Computed values

- Si/Ti-terminated Ti5Si3(0001) with adsorbed HCHO: detailed balance with unit sticking on optB88-vdW//rev-vdW-DF2 (remark: the same calculation in rev-vdW-DF2 missed its lab check on binding energies; the program warned about an electronic state) log₁₀ of the desorption rate coefficient in s⁻¹ at 200 °C -15.5, log₁₀ of the desorption rate coefficient in s⁻¹ at 300 °C -9.8, log₁₀ of the desorption rate coefficient in s⁻¹ at 400 °C -5.8
- bare (-111) surface of monoclinic ZrO2, surface O atom (bonded to 3 Zr, and to Mg of the adsorbate; 0.6 Å below the adsorbate-free surface's top heavy atom; one of 2 alike) beside intact adsorbed MgCp2, 0.75 nm⁻² coverage: r²SCAN+rVV10 (remark: partly dissociated, with a bond stretched by over 18%) min. O-Zr bond distance 2.15 angstrom, distance from O to its farthest bonded Zr neighbor 2.38 angstrom, O–Mg bond length to the adsorbate 2.12 angstrom
- amorphous In-Ga oxide (In:Ga = 2:1), O atom (neighbours Ga at 1.89 Å (which has 5 O), In at 2.18 Å (6 O), In at 2.24 Å (5 O), In at 2.26 Å (6 O); 3.58 Å from the defect) at an O vacancy holding one H (charge 0; as H on metal; the missing O was bonded to 2 In and 2 Ga; nearest metals In at 1.8 Å, Ga at 2.1 Å, In at 2.5 Å, Ga at 2.9 Å and In at 3.0 Å): DFT-r2SCAN (remark: a learned potential made the glass; it may ionize in a larger cell; this form is never the stable one in HSE06) spin-up minus spin-down s-electron count in the atomic PAW sphere 0.005 electrons, p spin population ρ_p inside the atom's PAW sphere 0.047 electrons
- amorphous In-Ga-Zn oxide (In:Ga:Zn = 1:3:2), 96 O atoms, defect-free, quenched sample 6: DFT-r2SCAN (remark: not checked against measurements; a learned potential made the glass) initial-state ΔBE(O 1s), avg. of the 21 atoms bonded to 2 Ga + 1 Zn vs. avg. of all O 0.04 eV, initial-state ΔBE(O 1s), avg. of the 7 atoms bonded to 2 Ga + 2 Zn vs. avg. of all O 0.45 eV, initial-state O 1s core-electron binding energy (CEBE) relative to the mean of all O atoms, averaged across the 8 with bonds to 3 Ga 0.04 eV, initial-state ΔBE(O 1s), avg. of the 4 atoms bonded to 1 Ga + 2 Zn vs. avg. of all O -0.27 eV, initial-state ΔBE(O 1s), avg. of the 4 atoms bonded to 1 Ga + 3 Zn vs. avg. of all O -0.12 eV, initial-state ΔBE(O 1s), avg. of the 3 atoms bonded to 2 In + 2 Ga vs. avg. of all O 0.25 eV
- Ru(0001) surface with a (2×2) overlayer of O in hcp hollows at 0.25 ML coverage, band of the antisymmetric C-H stretch of CH3 bonded to Pt (4 modes per cell) at the reacting site after the step Pt(MeCp)Me3 → Pt(MeCp)Me2* + Me*, supercell cross-section 1.0 nm²: DFT-PBEsol (remark: the product may have lower forms) average length of the bonds undergoing the stretching vibration 1.103 angstrom
- α-cristobalite SiO2(101) surface with 4.9 single silanol groups per nm², Si atom (in C3H9O4Si; bonded to 2 O and C, and to O of the surface) of the adsorbed product of the step O-SiMe2(OMe)* + O3 → O-SiMe(OMe)(OOOMe)* (earlier: SiMe2(OMe)2 binds at O-H and loses OMe as MeOH), 0.61 nm⁻² coverage: r²SCAN on r²SCAN+rVV10 geometries (remark: the product may have lower forms) atoms-in-molecules (AIM) charge on Si in the ground state 3.09 e, final-state partial charge on Si from Bader analysis, including the charge of the core hole 2.98 e, ΔN_Bader of the adsorbate (core-hole state minus ground state, overestimates charge transfer) 0.21
- amorphous In-Ga oxide (In:Ga = 1:5), Ga atom (bonded to 4 O; 3.68 Å from the defect) at interstitial H (charge -1; as H on metal; nearest metals Ga at 1.6 Å, Ga at 2.9 Å, In at 3.4 Å, In at 3.4 Å and Ga at 3.5 Å): HSE06 on r²SCAN geometries (remark: such values missed their lab check; a learned potential made the glass; usually not the lowest form at this charge) ⁷¹Ga quadrupolar coupling constant C_Q 13.1 MHz
- cubic indium(III) phosphide (space group F-43m), Pt_In, charge +1, spin 1, about Cs symmetry, nucleus: P with 1 Pt at 2.35 Å and 3 In at 2.59 to 2.63 Å, 2.35 Å from the atom with the most spin, mean of 2 alike: PBEsol on HSE06 geometries (remark: the ground state is unsure) net spin within the atom's Voronoi cell 0.179 electrons